Computed values

According to DD-PBE0, F on O's site in amorphous InGaZnO4 (cooled at 270 K/ps) (mean over sites) (remark: a learned potential made the glass; not checked against measurements; the sites that gave a value needn't be typical) has a Fermi level, counted upwards from the conduction band minimum, at which the ion takes two electrons and parts into a neutral O vacancy and a distant ion (charge +1) of 0.13 eV.